Simulation summary

At the r2SCAN level, KTbP4O12 in P21, #4 shows a second-order elastic constant C11 of 106 GPa, a second-order elastic constant C12 of 20.4 GPa, a second-order elastic constant C13 of 38.2 GPa, a second-order elastic constant C22 of 102 GPa, a second-order elastic constant C23 of 34.5 GPa and a second-order elastic constant C33 of 116 GPa.